initially bare tetragonal SrTiO3(001), SrO-ended, after adsorbing 0.8 HF per nm² (1.21 nm² cell) was studied in r2SCAN+rVV10 (remark: from a provisional projection), where its mean ICOHP of the intact back bonds to Sr, Ti before the modification (surface O bonded to 1 H of the added atoms) equals -1.90 eV and its mean ICOHP of the intact back bonds to Sr, Ti after the modification (surface O bonded to 1 H of the added atoms) equals -0.96 eV.